Within HSE06, Sr2Y2O4IBr [P4mm] is found to have a calculated smallest direct gap of 3.960 eV.
Cd3Se3TeZn [No. 6] was studied in evGW@r²SCAN, where its calculated smallest direct gap equals 1.869 eV.
As3Cd2I [No. 15] (-1% biaxial strain parallel to (010)) was studied in HSE06@PBE, where its calculated smallest direct gap equals 1.718 eV.
AuRhSe2 [No. 194] was studied in LC-ωPBE, where its calculated smallest direct gap equals 6.125 eV.
As measured, GaP0.5As0.5 (alloy, F-43m) has a smallest direct gap of 2.04 eV (polycrystal, 1e+17 carriers per cm³, 300 K, electroreflectance). Within HLE17, Ga2PAs [Cm] (+3% biaxial strain in the (010) plane, other dimensions held) is found to have a calculated smallest direct gap of 0.655 eV.
Within PBEsol, cubic Cl6K2Sn [No. 225] (+2% biaxial strain parallel to (001)) is found to have a calculated smallest direct gap of 2.334 eV.
Within HSE06, ZrGeO4 [I41/a] (-1.5% biaxial strain in the (001) plane, other dimensions held) is found to have a calculated smallest direct gap of 6.263 eV, an energy relative to the unstrained cell of 9.704 meV/atom and a mean in-plane stress, positive in tension of -9.822 GPa.
C5H7N3O3 [No. 14] (under an applied pressure of 6 GPa) was studied in DD-RSH-CAM, where its calculated smallest direct gap equals 4.558 eV.
Within HSE06+D3, C5H6N2O5 [P-1] is found to have a calculated smallest direct gap of 3.838 eV and a hole mass (harmonic mean over directions) of 2.144 m_e.
Within HSE06, Be2Pb3S5 [No. 139] is found to have a calculated smallest direct gap of 1.431 eV.
Within GW (G0W0@HSE06), BaCu2S4Ti [No. 23] (under an applied pressure of 1.5 GPa) is found to have a calculated smallest direct gap of 1.808 eV.
Within HSE06, Cu2ZnGeSTe3 [Cm] (+2.4% biaxial strain in the (001) plane) (remark: doubtful) is found to have a calculated smallest direct gap of 0.595 eV.